{"formula": "amorphous In-Ga mixed oxide with a molar In-to-Ga ratio of 2:1", "case": "nearest metal to an H on metal at interstitial H (charge -1)", "xc": "r²SCAN", "remark": "such values missed their lab check, which had only other elements; a learned potential made the glass; some sites include a lasting rearrangement of the glass; most sites probably have a lower form", "size of the quadrupole coupling C_Q of ¹¹⁵In (mean over the 3 sites where it's bonded to 6 O and 1 H) [MHz]": 275}
{"formula": "amorphous In-Zn oxide (In:Zn = 2:1)", "case": "nearest metal to an H on metal at an O vacancy holding two H (charge 0)", "xc": "r²SCAN", "remark": "such values missed their lab check, which had only other elements; a learned potential made the glass; some sites aren't minima in HSE06; some sites include a lasting rearrangement of the glass", "size of the quadrupole coupling C_Q of ¹¹⁵In (mean over 12 sites where that is In) [MHz]": 240, "size of the quadrupole coupling C_Q of ¹¹⁵In (lowest of 12 sites where that is In) [MHz]": 65, "size of the quadrupole coupling C_Q of ¹¹⁵In (highest of 12 sites where that is In) [MHz]": 396, "scatter (1σ) of the size of the quadrupole coupling C_Q of ¹¹⁵In (over 12 sites where that is In) [MHz]": 100, "size of the quadrupole coupling C_Q of ¹¹⁵In (mean over the 6 sites where it's bonded to 4 O and 1 H) [MHz]": 207, "size of the quadrupole coupling C_Q of ¹¹⁵In (mean over the 5 sites where it's bonded to 5 O and 1 H) [MHz]": 307}
{"formula": "amorphous In-Ga mixed oxide with a molar In-to-Ga ratio of 1:2", "case": "metal with a share of the trapped electrons at an O vacancy holding one H (charge -1; with two electrons trapped on metals)", "xc": "LAK on r²SCAN geometries", "remark": "such values missed their lab check, which had only other elements; a learned potential made the glass; some sites may ionize in a larger cell; some sites aren't minima in HSE06; some sites include a lasting rearrangement of the glass; most sites are probably less stable than at charge +1", "size of the quadrupole coupling C_Q of ¹¹⁵In (mean over 28 sites where that is In) [MHz]": 305, "size of the quadrupole coupling C_Q of ¹¹⁵In (lowest of 28 sites where that is In) [MHz]": 136, "size of the quadrupole coupling C_Q of ¹¹⁵In (highest of 28 sites where that is In) [MHz]": 496, "scatter (1σ) of the size of the quadrupole coupling C_Q of ¹¹⁵In (over 28 sites where that is In) [MHz]": 96, "size of the quadrupole coupling C_Q of ¹¹⁵In (mean over the 5 sites where it's bonded to 3 O) [MHz]": 407, "size of the quadrupole coupling C_Q of ¹¹⁵In (mean over the 13 sites where it's bonded to 4 O) [MHz]": 286}
{"formula": "amorphous InGaZnO_x (In/Ga/Zn molar ratio 2/1/2)", "case": "metal with a share of the trapped electrons at an O vacancy holding one H (charge -1; with two electrons trapped on metals)", "xc": "LAK on r²SCAN geometries", "remark": "such values missed their lab check, which had only other elements; a learned potential made the glass; most sites may ionize in a larger cell; some sites aren't minima in HSE06; some sites include a lasting rearrangement of the glass; most sites are probably less stable than at charge +1", "size of the quadrupole coupling C_Q of ¹¹⁵In (mean over 28 sites where that is In) [MHz]": 267, "size of the quadrupole coupling C_Q of ¹¹⁵In (lowest of 28 sites where that is In) [MHz]": 94, "size of the quadrupole coupling C_Q of ¹¹⁵In (highest of 28 sites where that is In) [MHz]": 462, "scatter (1σ) of the size of the quadrupole coupling C_Q of ¹¹⁵In (over 28 sites where that is In) [MHz]": 87, "size of the quadrupole coupling C_Q of ¹¹⁵In (mean over the 6 sites where it's bonded to 3 O) [MHz]": 323, "size of the quadrupole coupling C_Q of ¹¹⁵In (mean over the 13 sites where it's bonded to 4 O) [MHz]": 257}
{"formula": "amorphous In-Ga-Zn oxide (In:Ga:Zn = 3:2:1)", "case": "metal with a share of the trapped electrons at interstitial H (charge -1; with two electrons trapped on metals)", "xc": "LAK on r²SCAN geometries", "remark": "such values missed their lab check, which had only other elements; a learned potential made the glass; most sites may ionize in a larger cell; some sites include a lasting rearrangement of the glass; most sites are probably less stable than at charge +1", "size of the quadrupole coupling C_Q of ¹¹⁵In (mean over the 11 sites where it's bonded to 5 O) [MHz]": 211}
{"formula": "amorphous In-Ga-Zn oxide (In:Ga:Zn = 2:1:1)", "case": "nearest metal to an H on metal at an O vacancy holding two H (charge 0)", "xc": "r²SCAN", "remark": "such values missed their lab check, which had only other elements; a learned potential made the glass; some sites include a lasting rearrangement of the glass", "size of the quadrupole coupling C_Q of ¹¹⁵In (mean over 8 sites where that is In) [MHz]": 254, "size of the quadrupole coupling C_Q of ¹¹⁵In (lowest of 8 sites where that is In) [MHz]": 114, "size of the quadrupole coupling C_Q of ¹¹⁵In (highest of 8 sites where that is In) [MHz]": 379, "scatter (1σ) of the size of the quadrupole coupling C_Q of ¹¹⁵In (over 8 sites where that is In) [MHz]": 86, "size of the quadrupole coupling C_Q of ¹¹⁵In (mean over the 5 sites where it's bonded to 4 O and 1 H) [MHz]": 278, "size of the quadrupole coupling C_Q of ¹¹⁵In (mean over the 3 sites where it's bonded to 5 O and 1 H) [MHz]": 214}
{"formula": "amorphous In-Ga mixed oxide with a molar In-to-Ga ratio of 1:1", "case": "metal with a share of the trapped electrons at an O vacancy holding one H (charge -1; with two electrons trapped on metals)", "xc": "HSE06 on r²SCAN geometries", "remark": "such values missed their lab check, which had only other elements; a learned potential made the glass; some sites may ionize in a larger cell; some sites aren't minima in HSE06; some sites include a lasting rearrangement of the glass; most sites are probably less stable than at charge +1", "size of the quadrupole coupling C_Q of ¹¹⁵In (mean over 36 sites where that is In) [MHz]": 305, "size of the quadrupole coupling C_Q of ¹¹⁵In (lowest of 36 sites where that is In) [MHz]": 135, "size of the quadrupole coupling C_Q of ¹¹⁵In (highest of 36 sites where that is In) [MHz]": 532, "scatter (1σ) of the size of the quadrupole coupling C_Q of ¹¹⁵In (over 36 sites where that is In) [MHz]": 92, "size of the quadrupole coupling C_Q of ¹¹⁵In (mean over the 3 sites where it's bonded to 2 O) [MHz]": 439, "size of the quadrupole coupling C_Q of ¹¹⁵In (mean over the 9 sites where it's bonded to 3 O) [MHz]": 300}
{"formula": "amorphous In-Zn oxide (In:Zn = 5:1)", "case": "metal with a share of the trapped electrons at an O vacancy (charge 0)", "xc": "HSE06 on r²SCAN geometries", "remark": "such values missed their lab check, which had only other elements; a learned potential made the glass; most sites may ionize in a larger cell; some sites aren't minima in HSE06; some sites include a lasting rearrangement of the glass", "size of the quadrupole coupling C_Q of ¹¹⁵In (mean over the 7 sites where it's bonded to 5 O) [MHz]": 235}